Q: What does B2GP-PLYP-D3(BJ)//ωB97X-D3(BJ) give for electron-attachment-induced NH₂ loss from gas-phase ZrCl(NH₂) giving ZrCl⁻ (remark: not checked against measurements; a ground state's spin is unsure; spin-contaminated)?
A: The thermochemical threshold at 0 K is 3.46 eV.